Computed values

DFT (r2SCAN) run on orthorhombic Zr8Fe3Pt (C222, no. 21), +3.6% shear strain between [001] and [010] finished: D(E) averaged from about 0.4 eV below to about 0.4 eV above E_F = 0.967 states/eV per atom, E_strain = 1.130 meV/atom, shearing stress (τ) = 0.513 GPa
vdW-DF-cx run on orthorhombic BaCuPb2 (Cmcm, no. 63) finished: atomic volume = 29.2 A^3/atom
SOGGA11 run on CrCo (Pnma), at 5 GPa finished: D(E) averaged from about 0.2 eV below to about 0.2 eV above E_F = 1.314 states/eV per atom
DFT (r2SCAN) run on rhombohedral Sc2Au2Cd3 (R-3m, no. 166), -2.4% biaxial strain in the (0001) plane finished: unit-cell edge length a = 4.697 Å, cell length c = 22.03 Å, volumetric mass density = 9.720 g cm⁻³, average nearest-neighbor distance = 2.782 Å, shortest Cd–neighbor distance in the first coordination shell = 2.789 Å, first-shell Cd bond distance (max.) = 3.195 Å
BEEF-vdW run on rhombohedral Cr3Te4 (R-3, no. 148) finished: D(E) averaged from about 0.4 eV below to about 0.4 eV above E_F = 0.640 states/eV per atom
hybrid DFT (HSE06) run on tetragonal MgCu2HfSe4 (I-4, no. 82) finished: calculated E_g (direct) = 2.882 eV
r2SCAN+D3(BJ) run on hexagonal HgO, +0.75% biaxial strain in the (10-10) plane (remark: doubtful) finished: harmonic average of the effective mass of holes over crystal directions = 1.577 m_e
DFT-PBEsol run on orthorhombic Zr3SnN (Cmcm, no. 63) finished: atomic volume = 17.9 A^3/atom
DFT (LDA) run on W5Mo (P4/mmm) finished: D(E) averaged from about 0.2 eV below to about 0.2 eV above E_F = 0.513 states/eV per atom
DFT-PBEsol run on triclinic HfSiGe2O8 (P-1, no. 2), P-1 order with 50% unlike pairs finished: harmonic average of the effective mass of holes over crystal directions = 1.558 m_e, total energy with respect to the C2/m configuration with 67% unlike-atom pairs = 17.48 meV/atom
hybrid DFT (HSE06) run on tetragonal Co4Cu3 (I4/mmm, no. 139), -3% uniaxial strain along [100], other dimensions held (remark: doubtful: the cells may be in different spin or electronic states, so their differences needn't come from the stated change) finished: D(E) averaged from about 0.2 eV below to about 0.2 eV above E_F = 0.250 states/eV per atom, DOS spin polarization near E_F = -26.57 %, maximum site-projected spin moment = 2.037 Bohr magnetons
hybrid DFT (HSE06) run on orthorhombic ZnCd7SeTe7 (Pmm2, no. 25) finished: E_form = -0.60 eV/atom